DFT results

Formula	Symmetry	System	Theory	Remark	Scalar surface stress ½ Tr f (positive if tensile) [N/m]
Sn₃Zr₅Se	P6₃/mcm	(0001) face, terminated by half a plane of Zr₂Se over Zr₃Sn₃	r²SCAN	-	0.9
EuGa	C2/m	(001) surface, ending in Eu over Eu and 2 Ga	r²SCAN	-	0.5
Zn₃LaCa	Cmcm	(001) face, terminated by Zn3LaCa over Zn3LaCa	r²SCAN	-	0.2
MnIr8	I4/mmm	(100) surface, ending in half a plane of MnIr2 over 3 Ir	r²SCAN	-	2.6
BiBa₃O₆	P2₁/c	(101̄) face, terminated by O over O and O	r²SCAN	-	0.1
Yb₂GeSe₄	P2₁/m	(102̄) face, terminated by Se over half a plane of Yb, half a plane of Yb, Se and Ge	r2SCAN+rVV10	-	1.3
Mo2N	I41/amd	(101) surface, ending in MoN over Mo	r²SCAN	-	5.2
ThCr2Si2-type PrNi2As2	I4/mmm	(001) surface, ending in half a plane of Pr over As	r²SCAN	-	1.1
DySBr	Pmmn	(013) surface, ending in Br over half a plane of S, Dy and Br	r2SCAN+rVV10	4f levels left out	0.0
IrNb	Pmma	(001) face, terminated by Ir over 2 Nb	r²SCAN	-	1.8
NbCuO₃	P2₁/c	(001) face, terminated by half a plane of Cu₂O₂ over 2 O, Nb, Nb, 2 O and Cu₂O₂	r²SCAN	-	2.0
MgHfRhIr	F-43m	(100) surface, ending in half a plane of RhIr over MgHf	r²SCAN	-	1.0
Ni2VAl	Fm-3m	(111) surface, ending in half a plane of Al over Ni	r²SCAN	-	2.5
Al₇Ag₂Y₃	R3̄m	(101̄1) face, terminated by half a plane of Y over Al	r²SCAN	-	1.3
TiVInC	P-3m1	(10-10) surface, ending in In (out of TiVIn) over TiV (out of TiVIn) and 2 C	r²SCAN	-	1.4
TiZnLa₂O₆	P2₁/c	(001) face, terminated by half a plane of La₂O₂ over 2 O, ZnTi, 2 O and La₂O₂	r²SCAN	-	-0.4
GaFe₆Ge	P4/mmm	(112) face, terminated by GaFe6Ge over GaFe6Ge	r²SCAN	-	2.8
In₅ZnLa	P4/mmm	(112) face, terminated by 2 In over LaZnIn	r²SCAN	-	1.7
LuRbS₂	R3̄m	(0001) face, terminated by half a plane of Rb over S	r2SCAN+rVV10	The ionisation energy lies outside the usual range, so it may be wrong	0.0
SnLa₂S₅	Pbam	(010) face, terminated by S over La	r²SCAN	-	-0.6
Sc₂S	P4/nmm	(001) face, terminated by S over Sc	r²SCAN	-	1.3
Al₂ErGe₂	P3̄m1	(101̄0) face, terminated by half a plane of Er over AlGe	r²SCAN	-	0.9
Nb₄PdCo₂Se₁₂	C2/m	(401̄) face, terminated by half a plane of Se over Se (out of PdSe₂), Se, Co, Nb, Nb, Se, 2 Se, Se, PdSe (out of PdSe₂), Se, half a plane of Se and Se	r2SCAN+rVV10	-	0.1
Ti₂YO₅	Pmmn	(111) face, terminated by O over O, O and TiO	r²SCAN	-	0.5